Within r2SCAN+rVV10, a vacuum-separated ZrO₂ (100) slab containing 6 cation planes and constructed from the non-centrosymmetric orthorhombic structure (space group Pca2_1) (polarization along c, NH₃ adsorbed on both sides, 2 per side per 26 Å² surface cell) (remark: not checked against measurements) is found to have a longitudinal surface stress along the 5.06 Å edge of the surface cell (negative if compressive) of -0.21 N/m, a surface stress in the in-plane direction orthogonal to the 5.06 Å edge of the surface cell (positive values tensile) of -1.31 N/m and an abs. shear surface stress (along the 5.06 Å cell axis) of 2.59 N/m.

Within r2SCAN+rVV10, a vacuum-separated Hf₀.₅Zr₀.₅O₂ (001) slab containing 4 cation planes and constructed from the tetragonal structure (space group P42/nmc) (3.6 x 3.6 x 5.2 Å reference cell for hkl, interleaved Hf and Zr planes, top and bottom surfaces each with 2 H₂O adsorbed per 26 Å² cell) (remark: not checked against measurements; it may have no barrier to the lower form; only metastable) is found to have a longitudinal surface stress along the 5.06 Å edge of the surface cell (negative if compressive) of -1.57 N/m, a surface stress in the in-plane direction orthogonal to the 5.06 Å edge of the surface cell (positive values tensile) of -2.47 N/m and an abs. shear surface stress (along the 5.06 Å cell axis) of 1.10 N/m.